Calculated properties

Formula & Symmetry & Method & Computed VBM–CBM gap [eV] \\
\hline
calcium metagermanate & No. 88 & HSE06 & 4.62 \\